DFT results

Within r²SCAN, orthorhombic Sn5Sc3 (Fddd, no. 70) is found to have an ε2^inter(0.5 eV) of 69, an ε2^inter(0.75 eV) of 52, an ε2^inter(1 eV) of 46, an ε2^inter(1.25 eV) of 40, an ε2^inter(1.5 eV) of 32 and an ε2^inter(2 eV) of 22.
tetragonal Al4CuNi3Y2 (P-4m2, no. 115) was studied in r²SCAN, where its ħω_p equals 4.87 eV, its vF,rms equals 4.61 ×10⁵ m/s, its bulk resistivity × electron mean free path equals 10.1 ×10⁻¹⁶ Ω m², its minimum unscreened plasma frequency equals 3.89 eV, its Drude plasma energy (maximum over directions) equals 5.30 eV and its product of resistivity and electron mean free path along the most favourable axis equals 8.48 ×10⁻¹⁶ Ω m².
Within r2SCAN+U, CaLaFeSbO6 (P1) is found to have a magnitude of the Fe spin magnetic moment with spin-orbit coupling of 3.43 Bohr magnetons.
hexagonal BiCuSr (P6_3/mmc, no. 194) was studied in r2SCAN+rVV10, where its enthalpy of formation equals -0.6 eV/atom.